CoSi2 in Fm-3m, F randomly substituted for Co, 17% of Co sites, equivalent to 5.8 per 100 total lattice sites / GGA-PBEsol (remark: many defects may have changed form on relaxing; not fully relaxed) / minimum interatomic distance r_min for F-F pairs 3.81 angstrom / minimum F–Co nearest-neighbor distance 2.78 angstrom / minimum F–Si nearest-neighbor distance 1.67 angstrom / minimum interatomic distance r_min for Co-Co pairs 3.58 angstrom / minimum Co–Si nearest-neighbor distance 2.17 angstrom / minimum interatomic distance r_min for Si-Si pairs 2.36 angstrom